[DFT-HSE06] MoS2, sheet: ionization potential (IP) = 6.36 eV
[PBE+D2] molybdenum diselenide, isolated sheet: ionization potential (IP) = 5.34 eV
[DFT (LDA)] WSSe, sheet (remark: doubtful): ionization potential (IP) = 5.86 eV
[r2SCAN+rVV10] Bi2Te2S, isolated sheet, two layers, turned 180°, Te over Te: ionization potential (IP) = 5.54 eV
[DFT-HSE06] Bi2Te2Se, isolated sheet, two layers, parallel, Te over Se: ionization potential (IP) = 5.29 eV
[HSEsol] ZrSeTe, sheet, two layers, parallel, Te over a hollow (remark: doubtful): ionization potential (IP) = 5.72 eV
[DFT (LDA)] CdI2, sheet: ionization potential (IP) = 6.35 eV
[HSE06@PBE] Ga2TeSe, isolated sheet, two layers, parallel, Se over a hollow (remark: doubtful): ionization potential (IP) = 5.16 eV
[DFT (LDA)] AsSbSe2Te, isolated sheet, two layers, turned 180°, Se over Se (remark: doubtful): ionization potential (IP) = 5.37 eV
[DFT (LDA)] GaSe, sheet, two layers, turned 180°, Se over Ga: ionization potential (IP) = 5.65 eV
[DFT-r2SCAN] PbSe, sheet (remark: doubtful): ionization potential (IP) = 6.74 eV
[rev-vdW-DF2] MoTe2, sheet, two layers, parallel, Te over a hollow (remark: doubtful): ionization potential (IP) = 5.00 eV
[DFT-r2SCAN] MoSSe, isolated sheet, two layers, parallel, Se over a hollow (remark: doubtful): ionization potential (IP) = 5.97 eV
[DFT (LDA)] tin disulfide, isolated sheet, two layers, turned 180°, S over S: ionization potential (IP) = 6.79 eV
[HSE03] GeBi2SeTe3, isolated sheet (remark: doubtful): ionization potential (IP) = 4.97 eV
[PBE+D3(BJ)] BiSbTe3, isolated sheet: ionization potential (IP) = 5.05 eV